Simulation summary

orthorhombic Hf1 Sn1 Te3 (Pnma, orthorhombic) was studied in r²SCAN, where its net magnetic moment μ equals 0.0 Bohr magnetons per atom. Within r²SCAN, triclinic Ca1 Co1 Cr1 Se6 V1 (P1, triclinic) (remark: the magnetic order is undecided) is found to have a net magnetic moment μ of 0.4 Bohr magnetons per atom. tetragonal Ni1 O6 Sn1 Zr1 (P42nm, tetragonal) was studied in r2SCAN+U+rVV10, where its net magnetic moment μ equals 0.0 Bohr magnetons per atom. Within r²SCAN, hexagonal Co1 N2 Nb1 (P63mc, hexagonal) is found to have a net magnetic moment μ of 0.0 Bohr magnetons per atom. CuFe5N4 (P4/mmm) was studied in r²SCAN, where its net magnetic moment μ equals 0.2 Bohr magnetons per atom. Within r²SCAN, tetragonal C1 Fe1 Nb1 (P4/nmm, tetragonal) is found to have a net magnetic moment μ of 0.0 Bohr magnetons per atom. tetragonal Co1 Ni2 P1 (P-4, tetragonal) was studied in r2SCAN+rVV10 (remark: the magnetic order is undecided), where its net magnetic moment μ equals 0.2 Bohr magnetons per atom. Within r2SCAN+rVV10, Sr2SnC3 (P21/m) is found to have a net magnetic moment μ of 0.0 Bohr magnetons per atom. cubic Co3 In3 P4 (Fm-3m, cubic) was studied in r2SCAN+rVV10, where its net magnetic moment μ equals 0.0 Bohr magnetons per atom. Sr3Nb2CS4 (C2/c) was studied in r2SCAN+rVV10 (remark: the magnetic order is undecided), where its net magnetic moment μ equals 0.0 Bohr magnetons per atom. TbTiVN4 (Pna21) was studied in r²SCAN (remark: 4f moments left out), where its net magnetic moment μ equals 0.0 Bohr magnetons per atom. monoclinic Cu2 O6 Se1 Ti1 (C2/c, monoclinic) was studied in r2SCAN+rVV10, where its net magnetic moment μ equals 0.0 Bohr magnetons per atom. BaAg4O3 (Pbcn) was studied in r²SCAN, where its net magnetic moment μ equals 0.0 Bohr magnetons per atom. triclinic C1 O4 Ti1 (P-1, triclinic) was studied in r2SCAN+rVV10, where its net magnetic moment μ equals 0.0 Bohr magnetons per atom. Cr2InSi (P4/nmm) was studied in r²SCAN, where its net magnetic moment μ equals 0.0 Bohr magnetons per atom. Bi2PdHfO6 (Pc) was studied in r2SCAN+rVV10, where its net magnetic moment μ equals 0.0 Bohr magnetons per atom. tetragonal B2 Mn2 Th1 (I4/mmm, tetragonal) was studied in r²SCAN, where its net magnetic moment μ equals 0.0 Bohr magnetons per atom. monoclinic As2 C2 Ca1 (Pm, monoclinic) was studied in r²SCAN, where its net magnetic moment μ equals 0.0 Bohr magnetons per atom. rhombohedral Fe3 Mo1 O6 (R-3, rhombohedral) was studied in r2SCAN+U, where its net magnetic moment μ equals 1.2 Bohr magnetons per atom. Within r²SCAN, monoclinic Al3 Pt2 V1 (C2/m, monoclinic) (remark: the magnetic order is undecided) is found to have a net magnetic moment μ of 0.4 Bohr magnetons per atom. rhombohedral C1 Cr6 Ga2 Ge1 N2 (R-3m, rhombohedral) was studied in r²SCAN (remark: the magnetic order is undecided), where its net magnetic moment μ equals 0.0 Bohr magnetons per atom. Within r2SCAN+rVV10, monoclinic C2 La1 Sc1 (C2/m, monoclinic) is found to have a net magnetic moment μ of 0.0 Bohr magnetons per atom. orthorhombic Ba1 O6 Pb1 Zr2 (Pmc21, orthorhombic) was studied in r²SCAN, where its net magnetic moment μ equals 0.0 Bohr magnetons per atom. Within r²SCAN, tetragonal Mn4 N3 (P4/nmm, tetragonal) is found to have a net magnetic moment μ of 0.0 Bohr magnetons per atom. Within r2SCAN+rVV10, tetragonal In1 S1 (P41212, tetragonal) is found to have a net magnetic moment μ of 0.0 Bohr magnetons per atom. monoclinic Mo1 O6 Sb1 Sc1 (P21, monoclinic) was studied in r2SCAN+rVV10, where its net magnetic moment μ equals 0.0 Bohr magnetons per atom. Within r²SCAN, NbTc2Sb (Fm-3m) is found to have a net magnetic moment μ of 0.0 Bohr magnetons per atom. CsBiBr2 (P4/mmm) was studied in r²SCAN, where its net magnetic moment μ equals 0.0 Bohr magnetons per atom. monoclinic Ni2 O5 Pd1 Sn1 (P21, monoclinic) was studied in r2SCAN+U+rVV10 (remark: the magnetic order is undecided), where its net magnetic moment μ equals 0.1 Bohr magnetons per atom. Within r2SCAN+U, cubic Cu6 O8 Pb1 (Fm-3m, cubic) is found to have a net magnetic moment μ of 0.0 Bohr magnetons per atom. triclinic As1 C3 Sb5 (P-1, triclinic) was studied in r2SCAN+rVV10, where its net magnetic moment μ equals 0.0 Bohr magnetons per atom. Ti8OsCu2Te (P3m1) was studied in HSE06+D3 (remark: the magnetic order is undecided), where its net magnetic moment μ equals 0.0 Bohr magnetons per atom.